Simulation summary

monoclinic HfO2, Re_Hf center, net spin moment: 2 μB for charge -1, 3 μB for charge -2
functional: r²SCAN
remark: one charge is never the lowest (negative U); the spin is unsure; this method missed its lab check
(−/2−) CTL above the VBM: 4.33 eV
(−/2−) CTL below the CBM: 0.26 eV

2H-WSe2 (space group P63/mmc), Pd on W's site
functional: HSE
remark: less sure for a partly filled d or f shell
(+/0) CTL above the VBM: 0.20 eV
(+/0) CTL below the CBM: 1.31 eV
(0/−) CTL above the VBM: 0.74 eV
(0/−) CTL below the CBM: 0.77 eV

substitutional defect Mo_S in an unsupported 2H-WS2 sheet one monolayer thick
functional: dielectric-dependent range-separated hybrid r²SCAN
remark: such values missed their lab check
(+/0) CTL above the VBM: 0.75 eV
(+/0) CTL below the CBM: 2.18 eV
CTL (+1/0) w.r.t. vacuum: -5.68 eV
(0/−) CTL above the VBM: 1.99 eV
(0/−) CTL below the CBM: 0.94 eV
CTL (0/-1) w.r.t. vacuum: -4.44 eV

4H-SiC, Ir_Si center, lowest-energy structure taken separately for each charge
functional: DD-r²SCAN
remark: its two charges lie on unlike sites or axes; not checked against measurements
(+/0) CTL above the VBM: 1.89 eV
pressure derivative of the (+1/0) level position above the valence-band maximum: 3 meV/GPa
d[EC − ε(+1/0)]/dP: 0 meV/GPa